DFT results

Compound & System & Method & Remark & Result \\
\hline
clean (100) surface of tungsten & one impact of a neutral 25 eV He atom, incident along the normal, on a line that passes 1.46 Å from W at the top and 1.59 Å from W at the top, slab at 0 K & RPBE molecular dynamics & not checked against measurements; the slab relaxed to another structure in this functional; one trajectory, not a mean & number of the slab's bonds left broken (between the atoms that remain, after relaxing) 0.00 \\
clean (111) surface of platinum & one impact of a neutral 6.8 eV Xe atom, 30° off normal, 0 K slab, initial line of flight 1.38 and 1.69 Å from two outermost-layer Pt atoms & r2SCAN molecular dynamics & not checked against measurements; one trajectory, not a mean & number of broken bonds remaining in the slab 0.00 \\